{"formula": "LiRu7Rh4", "sg": "P-6m2, #187", "xc": "DFT (r2SCAN)", "net magnetic moment [μB per atom]": 0.0}
{"formula": "LiMn2Te3", "sg": "Imm2, #44", "xc": "DFT (r2SCAN)", "net magnetic moment [μB per atom]": 1.5}
{"formula": "WO2", "sg": "P21/m, #11", "xc": "DFT (r2SCAN)", "net magnetic moment [μB per atom]": 0.0}
{"formula": "RhH3", "sg": "P4/nmm", "xc": "DFT (r2SCAN)", "net magnetic moment [μB per atom]": 0.0}
{"formula": "YAlTiO5", "sg": "C2/c", "xc": "DFT (r2SCAN)", "net magnetic moment [μB per atom]": 0.0}
{"formula": "Zr3RuC", "sg": "P4/mmm", "xc": "DFT-PBEsol", "net magnetic moment [μB per atom]": 0.0}
{"formula": "CaZnP2", "sg": "P21/m, #11", "xc": "DFT (r2SCAN)", "net magnetic moment [μB per atom]": 0.0}
{"formula": "Dy2MoO6", "sg": "C2/c, #15", "xc": "r2SCAN+U", "remark": "4f moments left out", "net magnetic moment [μB per atom]": 0.0}